Calculations on Rb₂CaMgSb₂ (P4̄m2, no. 115) (-1% [001] uniaxial strain) with SCAN0 yield a calculated electronic band gap of 2.67 eV. Calculations on Ta₂Au (C2/m, no. 12) with HSE06 yield a calculated electronic band gap of 0.00 eV. When unstrained SnS (phase not stated) is measured, the band gap is 1.1 eV (indirect, bulk). Calculations on β-SnS (Cmcm, no. 63) (biaxially strained by +2% in the (010) plane) with LDA (VWN) yield a calculated electronic band gap of 0.67 eV. Calculations on ordered Pd₂Al₁.₅Ga₁.₅ (Pm, no. 6) (Pm ordering, 61% unlike pairs) with PBEsol yield a calculated electronic band gap of 0.00 eV. In experiments on AsSe (amorphous) at ambient pressure, the optical gap is 1.55 eV (298 K, photon energy where absorption coefficient is about 8 cm-1, optical transmission). With HSE06+D3(BJ), we obtain for AsSe (P2₁/c, no. 14) (P = 2 GPa) a calculated electronic band gap of 1.46 eV. With r2SCAN, we obtain for Ba2IrZnS6 (Fm-3m) a calculated electronic band gap of 0.00 eV. With HSE06, we obtain for MgVF6 (C2/m) (+2% biaxial strain in the (100) plane, other dimensions held) (remark: doubtful) a calculated electronic band gap of 3.11 eV. With PBEsol, we obtain for MgY₂Ag (P4/mmm, no. 123) a calculated electronic band gap of 0.00 eV. With PBEsol, we obtain for Ag2B2S3Se (C2) (C2 order with 46% unlike pairs) (remark: doubtful: a label or description may not fit the structure that was computed) a calculated electronic band gap of 1.68 eV. Calculations on Zn3TlInSe6 (R3) with LDA yield a calculated electronic band gap of 0.36 eV. Experiment gives unstrained MgSe (zinc blende, F-43m) a band gap of 4.05 eV (300 K). Calculations on zinc-blende MgSe (F4̄3m, no. 216) (biaxially strained by +1.5% in the (001) plane) with DSH yield a calculated electronic band gap of 4.40 eV. Calculations on Mn₄AuAl₅ (P4/mmm, no. 123) with PBEsol+DMFT yield a calculated electronic band gap of 0.00 eV. Calculations on CsSe₃ (P1̄, no. 2) (+0.8% [001] uniaxial strain) with HSE06 yield a calculated electronic band gap of 1.79 eV. Calculations on Pb₂GaO₃Br (P4/nmm, no. 129) (P = 9 GPa) with LDA yield a calculated electronic band gap of 1.38 eV. Calculations on ordered Hf₀.₅Zr₀.₅S₁.₇₅Se₀.₂₅ (P3m1, no. 156) with r²SCAN+D3(BJ) yield a calculated electronic band gap of 0.77 eV. Calculations on Al3P2As (C2/m) (C2/m order) with r2SCAN yield a calculated electronic band gap of 0.00 eV. Calculations on ordered Al₀.₅Ga₀.₅Te (P4/nmm, no. 129) (biaxially strained by -1% in the (001) plane) with AM05 yield a calculated electronic band gap of 0.00 eV. Calculations on Ag₂HgSiSe₂Te₂ (Cm, no. 8) (Cm ordering, 58% unlike pairs) with PBEsol yield a calculated electronic band gap of 0.00 eV. Calculations on TlGaSSe (P6₃mc, no. 186) (+3.6% [112̄0] uniaxial strain) with r²SCAN+rVV10 yield a calculated electronic band gap of 0.37 eV. Calculations on LiO₂Br (P4₂/ncm, no. 138) with rVV10 yield a calculated electronic band gap of 1.44 eV. With HSE06, we obtain for In₂Al₅Sb₆As (R3m, no. 160) (-4.5% biaxial strain parallel to (0001), zero out-of-plane strain) a calculated electronic band gap of 0.74 eV. With r²SCAN+rVV10, we obtain for RhCu (P3m1, no. 156) (P = 2 GPa) a calculated electronic band gap of 0.00 eV. Calculations on SnGe3P4 (C2/m) with HSE06+D3(BJ) yield a calculated electronic band gap of 0.26 eV. With HSE06, we obtain for Rb₃K₂CuAsP (R3m, no. 160) a calculated electronic band gap of 1.43 eV. Calculations on Hf₂Sn₃S₄Se₆ (P3m1, no. 156) with HSE06+D3(BJ) yield a calculated electronic band gap of 1.14 eV. Calculations on CsVN₂ (Fd3̄m, no. 227) with B3LYP yield a calculated electronic band gap of 1.58 eV. When Fe (Im-3m) is measured, the band gap is 0 eV (a metal, no gap). With PBEsol+SOC, we obtain for Fe (Fm-3m) (spins up-up-down-down) a calculated electronic band gap of 0.00 eV. With HSE06+D3(BJ), we obtain for C10H4Br2N4S4 (P21/c) (at 3 GPa) a calculated electronic band gap of 1.91 eV. Calculations on MnFe14Si (Cmmm) with PBEsol+DMFT yield a calculated electronic band gap of 0.00 eV. Calculations on C₂H₇NS (Cc, no. 9) (P = 1.5 GPa) with TASK yield a calculated electronic band gap of 5.49 eV. With HSE06@PBE, we obtain for SnC (P6₃mc, no. 186) (-1.6% [112̄0] uniaxial strain) a calculated electronic band gap of 1.56 eV. In experiments on HgS (cinnabar (alpha), P3121) at ambient pressure, the band gap is 2.1 eV (direct). Calculations on cinnabar (HgS) (P = 1 GPa) with HSE06+D3 yield a calculated electronic band gap of 2.30 eV.